Crystal	System	Method	Remark	Result
reaction Co(Me-amd)2* → Co(Me-amd)* + Me-amd* on Al/Co-terminated CoAl(110)	Me-amd: N,N'-dimethylacetamidinate	harmonic transition-state theory on rev-vdW-DF2	this method missed its lab check on barriers; DFT didn't follow the whole path	log10(k1/s⁻¹), forward step, T = 200 °C 8.3; log10(k1/s⁻¹), forward step, T = 300 °C 9.1; log10(k1/s⁻¹), forward step, T = 400 °C 9.6; 300 °C reverse rate constant per site at unit coverages, log10(k/s⁻¹) 7.1; log10 of the reaction probability per incident gas molecule at 300 °C 0.0
single Ge-for-Mo substitution 4.6 Å deep in the Mo/Si-terminated (110) slab of tetragonal MoSi2	-	r²SCAN+rVV10 on rescaled rev-vdW-DF2 geometries	the same calculation in rev-vdW-DF2 missed its lab check on pure metals	Ge_Mo defect formation energy with chemical potentials from solid Ge and solid Mo 5.50 eV